DFT results

formula, space group, system, theory, remark, result
AuAl2, Fm-3m, "dissolved Bi, rich limits set by the pure elements or spontaneous vacancies, ignoring other compounds", RPBE on r2SCAN geometries, the same calculation in r2SCAN missed its lab check; this route is in doubt, "activation energy for Al-vacancy-mediated diffusion at equilibrium under Au-rich conditions, referenced to the most stable site 1.11 eV; equilibrium activation energy for diffusion by the Al vacancy mechanism, relative to its most stable site (Al-rich limit) 2.06 eV"
Sc-Al compound ScAl, Pm-3m, "Os solute, rich limits set by the pure elements or spontaneous vacancies, ignoring other compounds", PBEsol on r2SCAN geometries, the same calculation in r2SCAN missed its lab check, "activation energy for Al-vacancy-mediated diffusion at equilibrium under Sc-rich conditions, referenced to the most stable site 3.29 eV; equilibrium activation energy for diffusion by the Al vacancy mechanism, relative to its most stable site (Al-rich limit) 4.23 eV"
Rh-Al compound RhAl, Pm-3m, "Ga solute, rich limits set by the pure elements or spontaneous vacancies, ignoring other compounds", r²SCAN, this method missed its lab check, "activation energy for Al-vacancy-mediated diffusion at equilibrium under Rh-rich conditions, referenced to the most stable site 2.10 eV; equilibrium activation energy for diffusion by the Al vacancy mechanism, relative to its most stable site (Al-rich limit) 3.88 eV"
Ru-Al compound Ru2Al3, I4/mmm, "Mo solute, rich limits set by the pure elements or spontaneous vacancies, ignoring other compounds", r²SCAN, this method missed its lab check, "activation energy for Al-vacancy-mediated diffusion at equilibrium under Ru-rich conditions, referenced to the most stable site 2.95 eV; equilibrium activation energy for diffusion by the Al vacancy mechanism, relative to its most stable site (Al-rich limit) 5.27 eV"
Nb-Al compound NbAl3, I4/mmm, "Re solute, rich limits set by the pure elements or spontaneous vacancies, ignoring other compounds", optB86b-vdW on r2SCAN geometries, the same calculation in r2SCAN missed its lab check; this route is in doubt, "activation energy for Al-vacancy-mediated diffusion at equilibrium under Nb-rich conditions, referenced to the most stable site 2.61 eV; equilibrium activation energy for diffusion by the Al vacancy mechanism, relative to its most stable site (Al-rich limit) 5.41 eV"
TiAl3, I4/mmm, "dissolved K, rich limits set by the pure elements or spontaneous vacancies, ignoring other compounds", r²SCAN, this method missed its lab check, "activation energy for Al-vacancy-mediated diffusion at equilibrium under Ti-rich conditions, referenced to the most stable site 2.86 eV; equilibrium activation energy for diffusion by the Al vacancy mechanism, relative to its most stable site (Al-rich limit) 4.62 eV"
Pt-Al compound PtAl2, Fm-3m, "Ni solute, rich limits set by the pure elements or spontaneous vacancies, ignoring other compounds", RPBE on r2SCAN geometries, the same calculation in r2SCAN missed its lab check, "activation energy for Al-vacancy-mediated diffusion at equilibrium under Pt-rich conditions, referenced to the most stable site 1.57 eV; equilibrium activation energy for diffusion by the Al vacancy mechanism, relative to its most stable site (Al-rich limit) 5.39 eV"